r²SCAN run on V54B in P4/mmm, no spin finished: D_calc = 6.32 g/cm^3, cohesive energy = 4.70 eV/atom, N(EF) = 1.506 per eV per atom
r²SCAN run on IrPt3Al2 in #51 finished: D_calc = 16.00 g/cm^3, energy relative to competing phases = 43 meV/atom, cohesive energy = 6.03 eV/atom, N(EF) = 0.40 per eV per atom